First-principles data

## defect complex of Al_In and H near the interface of amorphous HfO2 on amorphous In3GaZn2O8, a-In3GaZn2O8 side of interface 1, d = 1.5 Å
hybrid DFT (HSE06) results
remark: one site in one model; includes a wider rearrangement of the stack; the passivant doesn't stay bonded at the defect; not checked against measurements
E_bind (> 0 if bound) relative to interstitial H 6.3 Å into amorphous In3GaZn2O8, EF at VBM (a-In3GaZn2O8): -0.88 eV